Simulation summary

calcium-intercalated graphite (CaC₆) by r²SCAN -> superconducting gap variation across the Fermi surface (r2SCAN, SOC-corrected where applicable) 62 %, London magnetic penetration depth of the defect-free crystal (r2SCAN plus any SOC correction) 44 nm, coherence length ξ of the defect-free superconductor from r2SCAN, with any correction for spin-orbit interaction 46 nm, λ⟨ω²⟩ (r2SCAN, with any SOC correction) 4679 meV², logarithmic average phonon frequency ω_log in r2SCAN, including any spin-orbit correction 32.4 meV, Jd (clean limit) 113 MA/cm²
MgAl₃ (P3m1, #156) by r²SCAN -> superconducting gap variation across the Fermi surface (r2SCAN, SOC-corrected where applicable) 31 %, London magnetic penetration depth of the defect-free crystal (r2SCAN plus any SOC correction) 37 nm, coherence length ξ of the defect-free superconductor from r2SCAN, with any correction for spin-orbit interaction 663 nm, λ⟨ω²⟩ (r2SCAN, with any SOC correction) 271 meV², ω_log 17.7 meV
ZrTi3N3 (C2/m) by r²SCAN -> superconducting gap variation across the Fermi surface (r2SCAN, SOC-corrected where applicable) 57 %, London magnetic penetration depth of the defect-free crystal (r2SCAN plus any SOC correction) 68 nm, coherence length ξ of the defect-free superconductor from r2SCAN, with any correction for spin-orbit interaction 210 nm, λ⟨ω²⟩ (r2SCAN, with any SOC correction) 872 meV², ω_log 34.4 meV
gamma-Nb₄N₃ by r²SCAN -> superconducting gap variation across the Fermi surface (r2SCAN, SOC-corrected where applicable) 120 %, λL (clean limit) 49 nm, coherence length ξ of the defect-free superconductor from r2SCAN, with any correction for spin-orbit interaction 41 nm, λ⟨ω²⟩ (r2SCAN, with any SOC correction) 783 meV², logarithmic average phonon frequency ω_log in r2SCAN, including any spin-orbit correction 20.7 meV
niobium digermanide (Pnma, #62) by r²SCAN -> superconducting gap variation across the Fermi surface (r2SCAN, SOC-corrected where applicable) 50 %, London magnetic penetration depth of the defect-free crystal (r2SCAN plus any SOC correction) 80 nm, coherence length ξ of the defect-free superconductor from r2SCAN, with any correction for spin-orbit interaction 84 nm, λ⟨ω²⟩ (r2SCAN, with any SOC correction) 235 meV², logarithmic average phonon frequency ω_log in r2SCAN, including any spin-orbit correction 17.0 meV
Zr3GeN2 (P63/mmc) by r²SCAN -> superconducting gap variation across the Fermi surface (r2SCAN, SOC-corrected where applicable) 47 %, London magnetic penetration depth of the defect-free crystal (r2SCAN plus any SOC correction) 60 nm, intrinsic coherence length ξ0 167 nm, λ⟨ω²⟩ (r2SCAN, with any SOC correction) 601 meV², logarithmic average phonon frequency ω_log in r2SCAN, including any spin-orbit correction 22.1 meV
Nb₂V₂C₃ (C2/m, #12) by r²SCAN -> superconducting gap variation across the Fermi surface (r2SCAN, SOC-corrected where applicable) 68 %, London magnetic penetration depth of the defect-free crystal (r2SCAN plus any SOC correction) 56 nm, coherence length ξ of the defect-free superconductor from r2SCAN, with any correction for spin-orbit interaction 343 nm, λ⟨ω²⟩ (r2SCAN, with any SOC correction) 854 meV², logarithmic average phonon frequency ω_log in r2SCAN, including any spin-orbit correction 32.5 meV, μ₀H_c(0 K) 13 mT
Mo4TcSiB2 (Fmm2) by r²SCAN -> superconducting gap variation across the Fermi surface (r2SCAN, SOC-corrected where applicable) 40 %, London magnetic penetration depth of the defect-free crystal (r2SCAN plus any SOC correction) 66 nm, coherence length ξ of the defect-free superconductor from r2SCAN, with any correction for spin-orbit interaction 19 nm, λ⟨ω²⟩ (r2SCAN, with any SOC correction) 623 meV², logarithmic average phonon frequency ω_log in r2SCAN, including any spin-orbit correction 20.6 meV